HSE06 ΔSCF on r2SCAN geometries predicts that S replacing N in AlN (charge +1, atom: Al with 3 N at 1.85 Å and 1 S at 2.26 Å, 2.3 Å from the defect) (remark: such values missed their lab check, which had only other elements) has a core-level Al 2p binding-energy shift (relative to the perfect crystal) of 0.73 eV. HSE06 ΔSCF on r2SCAN geometries gives a vacancy of O next to interstitial H in α-Al2O3 in R-3c (charge -1, atom: Al with 1 H at 1.78 Å and 4 O at 1.92 to 2.14 Å, 1.4 Å from the defect) (remark: such values missed their lab check, which had only other elements) a core-level Al 2p binding-energy shift (relative to the perfect crystal) of -1.12 eV.